Computed values

compound  symmetry  system  functional  result
LaCoGe$_{3}$  I4mm, No. 107  -  optPBE-vdW  density of electronic states g(E) within roughly 0.2 eV on either side of the Fermi level 0.385 states/eV per atom
BaSrLa2CoTe2O12  R3  -  r2SCAN  bulk elastic modulus 112 GPa
BeAg2SiTe4  I-4  Zn dopant on an Ag site (site 1 of 2), 1 in 16  PET-OMAD-S (machine-learned potential)  substitutional energy -0.3 eV
TaW2Mo  F-43m  (110) surface, 6.7 Å film  PET-OMat-S (machine-learned potential)  surface formation energy 3.0 J m-2